[ωB97M-V//ωB97X-D3(BJ)] the gas-phase dissociative electron attachment e⁻ + BMe2(SMe) → BMe(SMe) + CH3⁻ (remark: not checked against measurements): thermochemical threshold energy at 0 K = 4.34 eV
[ωB97M-V//ωB97X-D3(BJ)] gaseous Pd(hfac), name: (hexafluoroacetylacetonato)palladium (remark: not checked against measurements; spin-contaminated): vertical ionization energy = 9.36 eV
[r2SCAN] added V atom in a-W2N, inserted into the largest voids, then relaxed, average over sites (remark: this method missed its lab check; a learned potential made the glass; the glass settled further at some sites; single hops understate the barrier to diffusion): barrier of the easiest single hop = 1.11 eV, solution energy at the easiest hop's saddle (against bulk V) = 0.20 eV
[PBE0-D3(BJ)//ωB97X-D3(BJ)] intermediate of the gas-phase ligand exchange Ti(CH3CH(CH3)O)4 + AlH3 → TiH(CH3CH(CH3)O)3 + AlH2(CH3CH(CH3)O), singlet state, after bond formation but before bond cleavage (remark: not checked against measurements): enthalpy at 298 K relative to the separated reactants = -146.2 kJ/mol